First-principles data

[r²SCAN+rVV10] La4Ni2ThTe8 in I-4: rigidity modulus = 30 GPa, Young's modulus of elasticity = 77 GPa
[r²SCAN] Hf2W3Al in P6_3/mmc, no. 194: rigidity modulus = 73 GPa, Young's modulus of elasticity = 195 GPa